Computed values

We ran PBEsol on W$_{3}$Ni (space group Pm$\bar{3}$m) and found that its bulk modulus K is 294 GPa.

We ran PBEsol on wulfenite (PbMoO4) (space group I41/a) and found that its bulk modulus K is 75 GPa. In the lab, PbMoO4 (I41/a) shows a bulk modulus of 72.4 GPa (wulfenite, single crystal, 298 K, adiabatic).

When Nb$_{3}$MoN$_{4}$ (space group P$\bar{6}$m2) is calculated with r2SCAN, the bulk modulus K is 339 GPa.

When TiCu$_{2}$In (space group Fm$\bar{3}$m) (in the TiCu$_{2}$Al lattice) is calculated with PBEsol, the bulk modulus K is 213 GPa.

We ran PBEsol on 3C-carborundum (space group F$\bar{4}$3m) (under biaxial strain of +3% in the (110) plane) and found that its bulk modulus K is 180 GPa. Experiment gives unstrained SiC (cubic, F-43m) a bulk modulus of 210 GPa (293 K, polycrystal average from single-crystal data).

We ran PBEsol on ordered Al$_{0.5}$Ga$_{0.5}$P (space group P$\bar{4}$m2) and found that its bulk modulus K is 86 GPa.

We ran PBEsol on WVC$_{2}$ (space group P$\bar{6}$m2) and found that its bulk modulus K is 290 GPa.

When Ca$_{2}$ZnN$_{2}$ (space group I4/mmm) is calculated with PBEsol, the bulk modulus K is 88 GPa.

We ran LDA on Y4PS3 (space group Pm-3m) and found that its bulk modulus K is 108 GPa.

We ran PBEsol on TiW2CN2 (space group P-6m2) and found that its bulk modulus K is 365 GPa.

When rock-salt BaS (space group Fm-3m) (-0.8% biaxial strain in the (110) plane) is calculated with PBEsol, the bulk modulus K is 49 GPa. Experimentally, unstrained BaS (Fm-3m) has a bulk modulus of 55.1 GPa (diamond-anvil powder XRD).

When rosiaite-type calcium metaantimonate is calculated with PBEsol, the bulk modulus K is 105 GPa.